First-principles data

monoclinic Ge2Sb2SeTe4 in Cm, -4.5% biaxial strain in the (010) plane, other dimensions held
functional: PBEsol
mean in-plane stress, positive in tension: -5.614 GPa

Cd2AsCl in P3m1, +2.4% biaxial strain in the (0001) plane, other dimensions held
functional: PW91
mean in-plane stress, positive in tension: 1.889 GPa

rhombohedral Ni4GeSi3 in R3, +3% biaxial strain in the (0001) plane, other dimensions held
functional: PBEsol
mean in-plane stress, positive in tension: 10.43 GPa

BaSrZr2O6 in Imm2, -3% biaxial strain in the (010) plane
functional: PBEsol
mean in-plane stress, positive in tension: -11.95 GPa

orthorhombic WMo3Te8 in Imm2, -2.4% biaxial strain in the (010) plane, other dimensions held
functional: rVV10
mean in-plane stress, positive in tension: -3.858 GPa

orthorhombic CuSn4 in Ccce, +3% biaxial strain in the (010) plane
functional: PBE
mean in-plane stress, positive in tension: 1.546 GPa

orthorhombic GeSi2O6 in C222, +2% biaxial strain in the (100) plane
functional: PBEsol
mean in-plane stress, positive in tension: 3.337 GPa

cubic Au2Pb in Fd-3m, +2% biaxial strain in the (001) plane
functional: revPBE
mean in-plane stress, positive in tension: 1.140 GPa

monoclinic GeSiN2O in Cc, -1.5% biaxial strain in the (010) plane
functional: PBEsol
mean in-plane stress, positive in tension: -3.958 GPa

cubic tungsten trisulfide (WS3) in Pm-3m, +4.5% biaxial strain in the (001) plane
functional: LDA
mean in-plane stress, positive in tension: 9.102 GPa

hexagonal Ag3Cu2In in P-6m2, +1.5% biaxial strain in the (0001) plane
functional: PBE
mean in-plane stress, positive in tension: 1.991 GPa

In2NAs in Pmn21, +3.6% biaxial strain in the (001) plane, other dimensions held
functional: PBE
mean in-plane stress, positive in tension: 5.063 GPa

cubic yttrium oxide in Ia-3, +2.4% biaxial strain in the (001) plane
functional: r²SCAN
mean in-plane stress, positive in tension: 4.967 GPa

tetragonal Ba2ZrTiO6 in P4/mmm, +2.4% biaxial strain in the (001) plane
functional: PBEsol
mean in-plane stress, positive in tension: 7.604 GPa

orthorhombic Cd2HgF6 in Immm, +2% biaxial strain in the (100) plane, other dimensions held
functional: LDA
mean in-plane stress, positive in tension: 4.785 GPa

rhombohedral Zn2SeTe in R3m, +2.4% biaxial strain in the (0001) plane
functional: PBEsol
remark: doubtful
mean in-plane stress, positive in tension: 2.498 GPa

orthorhombic In2Ga2AlSb5 in Imm2, -1.5% biaxial strain in the (001) plane
functional: PBE+D3(BJ)
mean in-plane stress, positive in tension: -1.119 GPa

trigonal BiSbTe2 in P3m1, -3.6% biaxial strain in the (0001) plane
functional: vdW-DF-cx
mean in-plane stress, positive in tension: -2.549 GPa

orthorhombic sodium niobate (NaNbO3) in Pna21, +1.5% biaxial strain in the (001) plane
functional: LDA
remark: doubtful
mean in-plane stress, positive in tension: 3.051 GPa

orthorhombic WMoSTe3 in Pmc21, +3% biaxial strain in the (001) plane
functional: rev-vdW-DF2
mean in-plane stress, positive in tension: 4.608 GPa

monoclinic TaW6 in C2/m, -2.4% biaxial strain in the (001) plane
functional: r²SCAN
mean in-plane stress, positive in tension: -14.26 GPa

rhombohedral rubidium germanium iodide, +1.5% biaxial strain in the (10-10) plane
functional: rSCAN
mean in-plane stress, positive in tension: 0.195 GPa

PbGa2O4 in Cc, -1.5% biaxial strain in the (001) plane
functional: GFN1-xTB (tight binding)
mean in-plane stress, positive in tension: -1.377 GPa

orthorhombic In3Sb in Pmm2, -1.2% biaxial strain in the (100) plane
functional: PBEsol
mean in-plane stress, positive in tension: -1.073 GPa